Calculated properties

Crystal	Method	Remark	Result
Ga3Ir/a-HfO2 gate stack	r2SCAN	a learned potential made the glass	workfunction of the detached gate metal 4.197 eV; unrelaxed interfacial separation energy per unit area 0.966 J/m²
CoCr/a-ZrO2 gate stack	r2SCAN	a learned potential made the glass	workfunction of the detached gate metal 4.155 eV; unrelaxed interfacial separation energy per unit area 2.487 J/m²
crystalline Hf3NbC4 on amorphous Al2O3 with 4.5 O/nm² between them	r2SCAN	a learned potential made the glass	workfunction of the detached gate metal 4.814 eV
largely disordered Ba3Pt/a-HfO2 gate stack, with 2 interfacial O atoms per nm²	r2SCAN	a learned potential made the glass	workfunction of the detached gate metal 2.546 eV; unrelaxed interfacial separation energy per unit area 2.767 J/m²
Al3Sb/a-Al2O3 gate stack	r2SCAN	a learned potential made the glass	workfunction of the detached gate metal 4.290 eV; unrelaxed interfacial separation energy per unit area 1.536 J/m²
Hf3La/a-HfO2 gate stack	r2SCAN	a learned potential made the glass	workfunction of the detached gate metal 2.927 eV; unrelaxed interfacial separation energy per unit area 3.268 J/m²
CaHf/a-HfO2 gate stack	r2SCAN	a learned potential made the glass	workfunction of the detached gate metal 2.923 eV; unrelaxed interfacial separation energy per unit area 3.174 J/m²
Pt3Mg/a-Al2O3 gate stack	r2SCAN	a learned potential made the glass	workfunction of the detached gate metal 3.840 eV; unrelaxed interfacial separation energy per unit area 1.803 J/m²
crystalline VZrN2/a-HfSiO4 gate stack	r2SCAN	a learned potential made the glass	workfunction of the detached gate metal 2.636 eV; unrelaxed interfacial separation energy per unit area 1.414 J/m²
crystalline MoC on amorphous Al2O3 with 7 O/nm² between them	r2SCAN	a learned potential made the glass	workfunction of the detached gate metal 5.490 eV
crystalline Pt/a-HfSiO4 gate stack, with 4.5 interfacial O atoms per nm²	r2SCAN	a learned potential made the glass	workfunction of the detached gate metal 6.220 eV; unrelaxed interfacial separation energy per unit area 0.922 J/m²
Hf3Ru on amorphous ZrO2	r2SCAN	a learned potential made the glass	workfunction of the detached gate metal 3.654 eV; unrelaxed interfacial separation energy per unit area 3.984 J/m²
Os3Ir/a-HfO2 gate stack	r2SCAN	a learned potential made the glass	workfunction of the detached gate metal 4.922 eV; unrelaxed interfacial separation energy per unit area 2.220 J/m²
crystalline W3Ir on amorphous HfSiO4 with 4.5 O/nm² between them	r2SCAN	a learned potential made the glass	workfunction of the detached gate metal 5.138 eV; unrelaxed interfacial separation energy per unit area 1.250 J/m²
Os3Y/a-HfO2 gate stack	r2SCAN	a learned potential made the glass	workfunction of the detached gate metal 3.097 eV; unrelaxed interfacial separation energy per unit area 3.533 J/m²
Au3Be/a-ZrO2 gate stack	r2SCAN	a learned potential made the glass	workfunction of the detached gate metal 4.396 eV; unrelaxed interfacial separation energy per unit area 1.714 J/m²
crystalline MgTa on amorphous Al2O3 with 7 O/nm² between them	r2SCAN	a learned potential made the glass	workfunction of the detached gate metal 3.553 eV; unrelaxed interfacial separation energy per unit area 2.289 J/m²
crystalline Zr3Sc on amorphous Al2O3 with 7 O/nm² between them	r2SCAN	a learned potential made the glass	workfunction of the detached gate metal 3.289 eV; unrelaxed interfacial separation energy per unit area 2.653 J/m²
crystalline Hf/a-HfSiO4 gate stack, with 7 interfacial O atoms per nm²	r2SCAN	a learned potential made the glass	workfunction of the detached gate metal 3.848 eV; unrelaxed interfacial separation energy per unit area 1.988 J/m²
crystalline AgW/a-Al2O3 gate stack, with 2 interfacial O atoms per nm²	r2SCAN	a learned potential made the glass	workfunction of the detached gate metal 4.662 eV; unrelaxed interfacial separation energy per unit area 1.682 J/m²
crystalline Hf3ZrN4/a-Al2O3 gate stack, with 2 interfacial O atoms per nm²	r2SCAN	a learned potential made the glass	workfunction of the detached gate metal 4.598 eV; unrelaxed interfacial separation energy per unit area 3.766 J/m²
crystalline TaN/a-HfSiO4 gate stack, with 2 interfacial O atoms per nm²	r2SCAN	a learned potential made the glass	workfunction of the detached gate metal 5.682 eV; unrelaxed interfacial separation energy per unit area 1.426 J/m²
crystalline Ti3Ru/a-HfO2 gate stack, with 4.5 interfacial O atoms per nm²	r2SCAN	a learned potential made the glass	workfunction of the detached gate metal 4.243 eV; unrelaxed interfacial separation energy per unit area 4.078 J/m²
largely disordered Ba3Zr/a-Al2O3 gate stack	r2SCAN	a learned potential made the glass	workfunction of the detached gate metal 2.375 eV; unrelaxed interfacial separation energy per unit area 2.611 J/m²